Simulation summary

- Li1 Pd2 Sn1 (Fm-3m, cubic), (111) face: r2SCAN meta-GGA surface energy 1.0 J/m2
- S3 Ti1 (P21/m, monoclinic), (100) face: r²SCAN+rVV10 surface energy 0.3 J/m2
- ordered GeTe0.2Se0.8 (C2/m, monoclinic), (001) face: r²SCAN+rVV10 (remark: perhaps lowered by a distortion) surface energy 0.3 J/m2
- Gd2 Hg1 S4 (Fd-3m, cubic), (211) face: r2SCAN meta-GGA surface energy 0.6 J/m2
- Ge1 Ni6 O8 (Fm-3m, cubic), (311) face: r²SCAN+U (remark: may be polar) surface energy 1.8 J/m2
- Ba1 La2 S5 Zn1 (I4/mcm, tetragonal), (102) face: r2SCAN meta-GGA surface energy 0.6 J/m2
- Nd5 Ni2 Sb1 (I4/mcm, tetragonal), (100) face, NM calculation: r2SCAN meta-GGA surface energy 0.9 J/m2
- Ni1 Pt4 (I4/m, tetragonal), (100) face: r2SCAN meta-GGA surface energy 2.0 J/m2
- Cr3Si-type Nb3Si, (221) face: r2SCAN meta-GGA surface energy 2.2 J/m2
- As1 Mg1 P1 Si1 (Cc, monoclinic), (20-1) face: r2SCAN meta-GGA surface energy 0.8 J/m2
- Br48 In1 Sb15 (Cm, monoclinic), (001) face: r²SCAN+rVV10 surface energy 0.1 J/m2
- Ba2 Pd17 (R-3m, rhombohedral), (01-12) face: r2SCAN meta-GGA surface energy 1.4 J/m2
- wurtz-kesterite Li2ZnSnS4, (10-2) face: r2SCAN meta-GGA surface energy 0.5 J/m2
- K2HfF6 (C2/c), (021) surface: r²SCAN+rVV10 surface energy 0.4 J/m2
- Al1 Mo1 O3 (P21/m, monoclinic), (001) face: r2SCAN meta-GGA surface energy 0.5 J/m2
- Nd2Mn4Ir13 (R3m), (02-21) surface: r2SCAN meta-GGA surface energy 2.1 J/m2
- La2 P3 Pd6 (P-62m, hexagonal), (20-21) face: r2SCAN meta-GGA surface energy 1.2 J/m2
- Ag3 La20 Na1 S32 (I-4, tetragonal), (312) face: r2SCAN meta-GGA surface energy 0.7 J/m2
- Ag8Zn4Sc3MoF28 (Pm), (011) surface: r2SCAN meta-GGA surface energy 0.5 J/m2
- Cu2 O7 P1 V1 (Cm, monoclinic), (11-1) face: r²SCAN+U+rVV10 (remark: may be polar) surface energy 0.8 J/m2
- Au7 Hg1 (Fm-3m, cubic), (331) face: DFT (PBEsol) surface energy 1.0 J/m2
- La17 O36 Sb1 Sc6 (P1, triclinic), (1-20) face: DFT (PBEsol) (remark: may be polar) surface energy 1.0 J/m2
- Al1 In1 Mg1 O4 (Cmcm, orthorhombic), (201) face: r2SCAN meta-GGA surface energy 1.5 J/m2
- Fe2Al3Si (Fd-3m), (331) surface: r2SCAN meta-GGA surface energy 1.7 J/m2